When LiI (cubic, Fm-3m) is measured, the formation enthalpy is -270.3 kJ/mol (298 K). Within r2SCAN, NaCl-type lithium iodide (spin polarization neglected) is found to have an enthalpy of formation of -1.37 eV/atom.
Within r2SCAN, cubic iron (Fe) [Fm-3m] is found to have an enthalpy of formation of 0.28 eV/atom.
cubic PbCo6La12 [Im-3] was studied in r2SCAN, where its enthalpy of formation equals -0.11 eV/atom.
Within r2SCAN, rhombohedral ordered MgSe0.2S0.8 [R-3m] is found to have an enthalpy of formation of -1.62 eV/atom.
tetragonal Pd6FeMn [P4/mmm] was studied in r2SCAN, where its enthalpy of formation equals -0.26 eV/atom.
Within r²SCAN+rVV10, trigonal Mg2BaSb2 [P-3m1] is found to have an enthalpy of formation of -0.96 eV/atom.
AlAsO4·H2O [P-1] was studied in r2SCAN, where its enthalpy of formation equals -1.81 eV/atom.
monoclinic Sr3K2Br8 [C2/m] was studied in r²SCAN+rVV10, where its enthalpy of formation equals -2.24 eV/atom.